DFT results

[HSE06] RuZnSn4 (space group #140), neutral Zn on the Ru site (ZnRu), periodic cell with 24 atoms: mean density of states in a window of roughly ±0.4 eV centred on EF = 0.355 states/eV per atom